With r²SCAN, we obtain for ZrAl [P4/mmm] an atomic volume of 19.2 A^3/atom.
With r²SCAN, we obtain for Y2Zn12Ga5 [R-3m, rhombohedral] an atomic volume of 16.3 A^3/atom.
With r²SCAN, we obtain for Hf2Ta3Ir [P63/mmc] an atomic volume of 19.0 A^3/atom.
With r²SCAN, we obtain for Sc6Ni5Sn [Cmmm, orthorhombic] an atomic volume of 16.8 A^3/atom.